Calculated properties

WMoC [P3m1], (11-20) surface plane, 4.5 Å thick | PBEsol | average nearest-neighbor distance ⟨dNN⟩: 2.049 Å | separation of the film's two opposite outermost atomic planes: 3.207 Å | smallest interatomic separation: 2.013 Å
rhombohedral Sb, (11-20) surface plane, 15.1 Å thick | PBEsol | average nearest-neighbor distance ⟨dNN⟩: 2.861 Å | separation of the film's two opposite outermost atomic planes: 12.66 Å | smallest interatomic separation: 2.804 Å
LiCrPBr [P3m1], (11-20) surface plane, 7.0 Å thick | PBEsol | average nearest-neighbor distance ⟨dNN⟩: 2.343 Å | separation of the film's two opposite outermost atomic planes: 6.566 Å | smallest interatomic separation: 2.170 Å
rock-salt HfN [Fm-3m], (001) surface plane, 4.5 Å thick | PBEsol | average nearest-neighbor distance ⟨dNN⟩: 2.204 Å | separation of the film's two opposite outermost atomic planes: 2.316 Å | smallest interatomic separation: 2.204 Å
Al2GaAs3 [I-4m2], (100) surface plane, 8.0 Å thick | PBEsol | average nearest-neighbor distance ⟨dNN⟩: 2.443 Å | separation of the film's two opposite outermost atomic planes: 6.562 Å | smallest interatomic separation: 2.430 Å
C [Fmmm], sheet, 1 layer | rev-vdW-DF2 | average nearest-neighbor distance ⟨dNN⟩: 1.423 Å | distance between the outermost atomic planes: 0.000 Å | lattice parameter along the a axis: 2.465 Å
CaZn3O4 [Amm2], (010) surface, 7.8 Å film | r2SCAN (remark: doubtful: the cell's symmetry or starting geometry may have kept it from a lower structure) | average nearest-neighbor distance ⟨dNN⟩: 1.921 Å | separation of the film's two opposite outermost atomic planes: 6.884 Å | smallest interatomic separation: 1.857 Å
Ni2Ga2S4Br3Cl, freestanding sheet | r2SCAN | average nearest-neighbor distance ⟨dNN⟩: 2.349 Å | distance between the outermost atomic planes: 5.383 Å | lattice parameter along the a axis: 6.842 Å | cell length b: 9.839 Å | average bond length from Br to its 2 closest atoms: 2.498 Å | average bond length from Cl to its 2 closest atoms: 2.280 Å
HfSn3Se8, freestanding sheet | PBEsol | average nearest-neighbor distance ⟨dNN⟩: 2.685 Å | distance between the outermost atomic planes: 3.191 Å | lattice parameter along the a axis: 7.575 Å | average bond length from Sn to its 6 closest atoms: 2.714 Å | average bond length from Hf to its 6 closest atoms: 2.677 Å
HfTiN [Pmn21], (100) surface, 6.3 Å film | PBE | average nearest-neighbor distance ⟨dNN⟩: 2.040 Å | separation of the film's two opposite outermost atomic planes: 4.619 Å | smallest interatomic separation: 1.912 Å
SnSb2Te4 [R-3m], freestanding sheet, 1-layer-thick film | rev-vdW-DF2 | average nearest-neighbor distance ⟨dNN⟩: 3.066 Å | distance between the outermost atomic planes: 11.15 Å | lattice parameter along the a axis: 4.331 Å
L12 ScPt3 [Pm-3m], (111) surface plane, 4.6 Å thick | PBE | average nearest-neighbor distance ⟨dNN⟩: 2.765 Å | separation of the film's two opposite outermost atomic planes: 2.267 Å | smallest interatomic separation: 2.765 Å
W, (111) slab, thickness ≈ 7 Å, Nb substituted for the outermost W | PBE | average nearest-neighbor distance ⟨dNN⟩: 2.661 Å | distance between the outermost atomic planes: 6.236 Å | shortest interatomic distance between a substituted site and the remainder of the film: 2.678 Å
CoNiSi2 [Pmn21], (100) surface plane, 6.3 Å thick | PBE | average nearest-neighbor distance ⟨dNN⟩: 2.228 Å | separation of the film's two opposite outermost atomic planes: 4.574 Å | smallest interatomic separation: 2.193 Å
TiMoN2 [P-6m2], (11-20) surface plane, 4.3 Å thick | PBEsol | average nearest-neighbor distance ⟨dNN⟩: 2.026 Å | separation of the film's two opposite outermost atomic planes: 2.678 Å | smallest interatomic separation: 1.983 Å
Mg2ZnO3 [C2/m], (010) surface plane, 13.6 Å thick | PBE | average nearest-neighbor distance ⟨dNN⟩: 2.082 Å | separation of the film's two opposite outermost atomic planes: 11.98 Å | smallest interatomic separation: 2.007 Å
η-AuSn4 [Ccce], (001) surface plane, 6.7 Å thick | PBE | average nearest-neighbor distance ⟨dNN⟩: 2.740 Å | separation of the film's two opposite outermost atomic planes: 4.908 Å | smallest interatomic separation: 2.726 Å
TiSi2, (001) slab, thickness ≈ 7 Å, V substituted for the outermost Si | PBEsol | average nearest-neighbor distance ⟨dNN⟩: 2.511 Å | distance between the outermost atomic planes: 5.704 Å | shortest interatomic distance between a substituted site and the remainder of the film: 2.508 Å
1T-HfSe2 [P-3m1], sheet, 4 layers | r2SCAN+D3(BJ) | average nearest-neighbor distance ⟨dNN⟩: 2.663 Å | distance between the outermost atomic planes: 21.74 Å | mean interlayer d-spacing: 6.210 Å
CaF2-type NiSi2, (110) surface plane, 9.5 Å thick | PBEsol | average nearest-neighbor distance ⟨dNN⟩: 2.302 Å | separation of the film's two opposite outermost atomic planes: 7.695 Å | smallest interatomic separation: 2.262 Å
NaLiSe [F-43m], (110) surface, 18.4 Å film | PBE (remark: doubtful: the cells may differ in a second way, such as a distortion that only some of them made, so their differences needn't come from the stated change) | average nearest-neighbor distance ⟨dNN⟩: 2.650 Å | separation of the film's two opposite outermost atomic planes: 17.82 Å | smallest interatomic separation: 2.537 Å
wurtzite CdTe, (10-10) surface plane, 4.0 Å thick | PBE | average nearest-neighbor distance ⟨dNN⟩: 2.796 Å | separation of the film's two opposite outermost atomic planes: 2.079 Å | smallest interatomic separation: 2.796 Å
MoReS4 [C2/m], sheet, 2 layers | PBE+D3(BJ) | average nearest-neighbor distance ⟨dNN⟩: 2.386 Å | distance between the outermost atomic planes: 9.324 Å | mean interlayer d-spacing: 6.032 Å
WMoC2S2 [Cm], (010) surface plane, 5.6 Å thick | LDA | average nearest-neighbor distance ⟨dNN⟩: 1.894 Å | separation of the film's two opposite outermost atomic planes: 5.650 Å | smallest interatomic separation: 1.307 Å